Task: estimate the LDA result for wurtzite Ga0.75Sc0.25N with Al on 33.3% of the cation sites (stress-free, one quasi-random Ga20Al16Sc12N48 cell, single domain) (remark: not checked against measurements).
Answer: piezoelectric constant e33 1.96 C/m², piezoelectric constant e31 -0.64 C/m², piezoelectric constant e15 -0.30 C/m² and piezoelectric constant e31,f of a clamped film -1.63 C/m²

Task: estimate the r2SCAN result for Gd–Ti co-doped polar o-phase HfO$_2$ (Pca2_1) with Gd on 6.25% and Ti on 3.12% of cation sites, compensated by vacancies on 1.56% of O sites (cell and ions relaxed to zero stress, single Hf$_{29}$Gd$_2$TiO$_{63}$ SQS cell, single-domain state, 1 along the long axis, 3 along P measured from the fluorite phase) (remark: not checked against measurements).
Answer: piezoelectric constant e33 -1.20 C/m², piezoelectric constant e31 -2.01 C/m², piezoelectric constant e32 -1.44 C/m², piezoelectric constant e15 -0.26 C/m² and piezoelectric constant e24 0.66 C/m²

Task: estimate the r2SCAN+rVV10 result for polar Pca2₁ ZrO$_2$ with cation-site fractions of 12.5% Lu and 12.5% Nb (cell and ions relaxed to zero stress, single Zr$_{24}$Lu$_4$Nb$_4$O$_{64}$ SQS cell, single-domain state, 1 along the long axis, 3 along P measured from the fluorite phase) (remark: not checked against measurements).
Answer: piezoelectric constant e33 -1.78 C/m², piezoelectric constant e31 -2.17 C/m², piezoelectric constant e32 -2.05 C/m², piezoelectric constant e15 -0.33 C/m² and piezoelectric constant e24 0.81 C/m²

Q: What does HSE06 give for the polar Pca2₁ phase of ZrO$_2$ with 3.12 cat.% Te (cell and ions relaxed to zero stress, single Zr$_{31}$TeO$_{64}$ SQS cell, single-domain state, 1 along the long axis, 3 along P measured from the fluorite phase) (remark: not checked against measurements)?
A: The piezoelectric constant e33 is -1.20 C/m², the piezoelectric constant e31 is -1.95 C/m², the piezoelectric constant e32 is -1.62 C/m², the piezoelectric constant e15 is -0.32 C/m² and the piezoelectric constant e24 is 0.64 C/m².

Task: estimate the r2SCAN result for wurtzite-type AlN with gadolinium substituted on 41.7% of the cation sites (cell and ions relaxed to zero stress, one Al$_{28}$Gd$_{20}$N$_{48}$ SQS cell, single ferroelectric domain) (remark: not checked against measurements).
Answer: piezoelectric constant e33 1.84 C/m², piezoelectric constant e31 -0.67 C/m², piezoelectric constant e15 -0.42 C/m² and piezoelectric constant e31,f of a clamped film -1.68 C/m²

Task: estimate the PBEsol result for Sc-doped wurtzite GaN with Sc on 33.3% of cation sites, filling adjacent (0001) planes one after another (relaxed lattice, Ga$_{32}$Sc$_{16}$N$_{48}$ simulation cell, single ferroelectric domain) (remark: not checked against measurements).
Answer: piezoelectric constant e33 0.98 C/m², piezoelectric constant e31 -0.37 C/m², piezoelectric constant e15 -0.36 C/m² and piezoelectric constant e31,f of a clamped film -0.76 C/m²

Q: What does r2SCAN+rVV10 give for the polar Pca2₁ phase of ZrO$_2$ with 9.38 cat.% Ge (cell and ions relaxed to zero stress, single Zr$_{29}$Ge$_3$O$_{64}$ SQS cell, single-domain state, 1 along the long axis, 3 along P measured from the fluorite phase) (remark: not checked against measurements; the polar phase is strongly distorted)?
A: The piezoelectric constant e33 is -2.27 C/m², the piezoelectric constant e31 is -1.95 C/m², the piezoelectric constant e32 is -2.46 C/m², the piezoelectric constant e15 is -0.43 C/m² and the piezoelectric constant e24 is 1.49 C/m².

Q: What does r2SCAN give for wurtzite-type Al$_{0.75}$Sc$_{0.25}$N with gallium substituted on 8.33% of the cation sites (single-domain (0001) epitaxial film, -3% biaxial strain, alloy modeled by one Al$_{32}$Sc$_{12}$Ga$_4$N$_{48}$ SQS) (remark: not checked against measurements)?
A: The piezoelectric constant e33 is 1.23 C/m², the piezoelectric constant e31 is -0.76 C/m², the piezoelectric constant e15 is -0.49 C/m² and the piezoelectric constant e31,f of a clamped film is -1.25 C/m².

Q: What does PBEsol give for wurtzite-type Al$_{0.67}$Sc$_{0.33}$N with indium substituted on 4.17% of the cation sites (cell and ions relaxed to zero stress, one Al$_{30}$Sc$_{16}$In$_2$N$_{48}$ SQS cell, single ferroelectric domain) (remark: not checked against measurements)?
A: The piezoelectric constant e33 is 2.61 C/m², the piezoelectric constant e31 is -0.76 C/m², the piezoelectric constant e15 is -0.26 C/m² and the piezoelectric constant e31,f of a clamped film is -2.60 C/m².

Task: estimate the PBEsol result for wurtzite-type Al$_{0.67}$Sc$_{0.33}$N with lutetium substituted on 2.08% of the cation sites (cell and ions relaxed to zero stress, one Al$_{31}$Sc$_{16}$LuN$_{48}$ SQS cell, single ferroelectric domain) (remark: not checked against measurements).
Answer: piezoelectric constant e33 2.73 C/m², piezoelectric constant e31 -0.76 C/m², piezoelectric constant e15 -0.24 C/m² and piezoelectric constant e31,f of a clamped film -2.79 C/m²

Task: estimate the r2SCAN result for Hf$_{0.5}$Zr$_{0.5}$O$_2$ (polar orthorhombic Pca2₁) doped with Sc on 6.25% of the cation sublattice and charge-balanced by vacancies on 1.56% of O sites ((111) layer strained biaxially by -3%, random alloy modelled by a single Hf$_{15}$Zr$_{15}$Sc$_2$O$_{63}$ SQS, no domain walls, long axis as 1 and polarization direction as 3, fluorite taken as the nonpolar reference) (remark: not checked against measurements).
Answer: piezoelectric constant e33 -1.78 C/m², piezoelectric constant e31 -0.75 C/m², piezoelectric constant e32 -1.72 C/m², piezoelectric constant e15 -0.06 C/m² and piezoelectric constant e24 0.79 C/m²

Q: What does HSE06 give for Gd–Ga co-doped polar o-phase ZrO$_2$ (Pca2_1) with Gd on 3.12% and Ga on 3.12% of cation sites, compensated by vacancies on 1.56% of O sites (cell and ions relaxed to zero stress, single Zr$_{30}$GdGaO$_{63}$ SQS cell, single-domain state, 1 along the long axis, 3 along P measured from the fluorite phase) (remark: not checked against measurements)?
A: The piezoelectric constant e33 is -1.04 C/m², the piezoelectric constant e31 is -1.48 C/m², the piezoelectric constant e32 is -1.53 C/m², the piezoelectric constant e15 is -0.17 C/m² and the piezoelectric constant e24 is 0.74 C/m².

Task: estimate the LDA result for polar orthorhombic (Pca21) HfO2 with Sc on 12.5% of the cation sites and compensating vacancies on 3.12% of the O sites ((001) film at -2% biaxial strain, one quasi-random Hf28Sc4O62 cell, single domain, axis 1 the long one and 3 along the polarization as counted from fluorite) (remark: not checked against measurements).
Answer: piezoelectric constant e33 -0.62 C/m², piezoelectric constant e31 -0.14 C/m², piezoelectric constant e32 -1.14 C/m², piezoelectric constant e15 0.18 C/m² and piezoelectric constant e24 0.70 C/m²

Q: What does PBEsol give for HfO$_2$ (polar orthorhombic Pca2₁) doped with Gd on 6.25% of the cation sublattice and charge-balanced by vacancies on 1.56% of O sites ((111) layer strained biaxially by +2%, random alloy modelled by a single Hf$_{30}$Gd$_2$O$_{63}$ SQS, no domain walls, long axis as 1 and polarization direction as 3, fluorite taken as the nonpolar reference) (remark: not checked against measurements)?
A: The piezoelectric constant e33 is -1.43 C/m², the piezoelectric constant e31 is -2.44 C/m², the piezoelectric constant e32 is -1.76 C/m², the piezoelectric constant e15 is -0.41 C/m² and the piezoelectric constant e24 is 0.66 C/m².

Q: What does LDA give for La–Ti co-doped polar o-phase HfO$_2$ (Pca2_1) with La on 12.5% and Ti on 6.25% of cation sites, compensated by vacancies on 3.12% of O sites (cell and ions relaxed to zero stress, single Hf$_{26}$La$_4$Ti$_2$O$_{62}$ SQS cell, single-domain state, 1 along the long axis, 3 along P measured from the fluorite phase) (remark: not checked against measurements; the polar phase is strongly distorted; functionals disagree widely)?
A: The piezoelectric constant e33 is -0.56 C/m².

Q: What does r2SCAN give for wurtzite GaN with In on 16.7% of the cation sites ((0001) film at +1% biaxial strain, one quasi-random Ga40In8N48 cell, single domain) (remark: not checked against measurements)?
A: The piezoelectric constant e33 is 0.95 C/m², the piezoelectric constant e31 is -0.35 C/m², the piezoelectric constant e15 is -0.25 C/m² and the piezoelectric constant e31,f of a clamped film is -0.61 C/m².